Within WC, a (100) film of Zr4PtZn (about 11 Å thick ({001} on the underlying tetragonal axes)) is found to have an electronic density of states near the Fermi level (within about 0.2 eV) of 1.208 states/eV per atom.